Simulation summary

PET-OMat-S (machine-learned potential) gives a sheet of Hf2Sn2Te3SSe4 a ΔE_mix vs. isostructural 2D HfSnS2Se2 and 2D HfSnTe2Se2 of -0.057 meV per atom.
PBEsol gives a sheet of HfSnTeSSe2 (remark: doubtful: it includes the strain energy of another functional's geometry) a ΔE_mix vs. isostructural 2D HfSnS2Se2 and 2D HfSnTe2Se2 of 6.907 meV per atom.